Simulation summary

Calculations on Ni6InBi (P4/mmm, No. 123) with hybrid DFT (HSE06) yield a largest sphere-integrated Ni moment magnitude of 0.82 Bohr magnetons.

Calculations on YPt2Al3 (C2/m, No. 12) with DFT (r2SCAN) yield an unscreened plasma frequency of 4.11 eV, a r.m.s. Fermi speed of 5.25 ×10⁵ m/s, a ρ·λ of 16.2 ×10⁻¹⁶ Ω m², a smallest principal plasma frequency of 3.11 eV, a highest plasma frequency ωp in any direction of 5.49 eV and a resistivity scaling figure of merit ρλ for the best axis of 9.63 ×10⁻¹⁶ Ω m².

With r2SCAN+U, we obtain for BiCoSeO6 (P-31c) a dNN(Se–O) of 1.81 Å, a dNN(Co–O) of 1.89 Å and a dNN(Bi–O) of 2.36 Å.

Calculations on Na2CuSnSe4 (I-4, No. 82) with r2SCAN+rVV10 yield an electron DOS mass mde of 2.4 m0, a conduction-band effective DOS at 300 K of 9.2e+19 cm^-3, an energy distance to the next-lowest conduction band with the same spin orientation of 1.76 eV, a ΔE from CBM to opposite-spin CBM of 1.35 eV, an effective mass of holes of 1.0 m0 and a density of states effective mass of holes of 0.83 m0.